DFT results

InGaSeTe, 2D sheet by LDA (remark: doubtful) -> VBM depth below vacuum 5.56 eV
Ga5PAs4 (space group R3m), (11-20) surface, thickness t = 6.0 Å by MACE-MPA-0 (machine-learned potential) -> γ_surf 0.60 J m⁻²
Mg4ZnO5 (space group C2/m) by MACE-MPA-0 (machine-learned potential) (remark: without LO-TO splitting) -> highest Γ-point phonon frequency 546 1/cm
ZrSnS2Se2, neutral Se vacancy in a sheet, 36-atom cell, from the pure elements by PBE -> energy of formation 0.41 eV
zinc germanium nitride (ZnGeN2) (space group R3m) by MACE-MPA-0+D3(BJ) (machine-learned potential) -> min. optical phonon freq. at Γ (imag. as negative) 113.0 1/cm
1T-iridium ditelluride, neutral iridium vacancy (V_Ir), 27-site supercell, μ_Ir at the Ir-rich limit by PET-MAD-S 1.6 (machine-learned potential) (remark: doubtful: it includes the strain energy of another functional's geometry) -> energy of formation 1.70 eV
Sc5InN6 (space group P2/m), oxygen substituting for nitrogen (O_N) (site 3 of 4), 1 of 12 replaced by PBEsol (remark: doubtful: it includes the strain energy of another functional's geometry) -> substitutional energy -2.63 eV
alpha-lithium aluminate, cadmium substituting for aluminum (Cd_Al), +1% (0001) biaxial strain ({111} of the parent cubic lattice), 25% Cd-doped by B3LYP (remark: doubtful: the moment doesn't fit the electron count, so bands are partly filled on this k-mesh) -> calculated largest energy gap near the Fermi level 5.369 eV, calculated energy of the lowest unoccupied state relative to the highest occupied state 0.000 eV, total magnetic moment per cell 0.778 μB, largest atomic spin magnetic moment 0.108 μB
In2SeS (space group Pmn21) by LAK (remark: doubtful: it includes the strain energy of another functional's geometry) -> InS–InSe mixing energy (Pnnm endmembers as reference) 4.547 meV per atom
Zn2AsBr (space group R3m), (11-20) surface, thickness t = 4.1 Å by PBE+D3 -> VBM depth below vacuum 5.70 eV
Ru2PtNi (space group Cm), (010) surface, 8.0 Å film by LDA -> N(E) within ~0.2 eV of EF 1.534 states/eV per atom
TlIn3SbBi3 (space group Amm2), zinc substituting for indium (Zn_In) (4-fold site), x_Zn = 16.7% by PW91 -> N(E) within ~0.4 eV of EF 0.431 states/eV per atom
gallium arsenide (GaAs) by LDA -> bulk modulus B 74 GPa; vs experimental value: bulk modulus 78.4 GPa (zincblende)
MgCdCl4 (space group P2/c), 2D sheet, 2 layers thick by LDA -> energy of cleavage 0.15 J m⁻²
MnP-type VAs (space group Pnma) by PBE -> volume 15.4 A^3/atom
KInTe2 (space group I4/mcm), (101) surface, thickness t = 11.3 Å by HSE06@PBE -> calculated smallest direct gap 2.111 eV